1. Cr at the Mo/TiN coincidence phase boundary, (110) plane of Mo against the Ti-terminated (111) plane of TiN, solute coverage 1 atom per 0.98 nm², 14:13 coincidence cell, 0.8° rotation, TiN strained 0.2% and -2.7%: RPBE (remark: not checked against measurements; an idealized interface, with no sites tried inside the TiN) minimum segregation energy over all sites, relative to a substitutional site in bulk Mo (negative if bound) 0.01 eV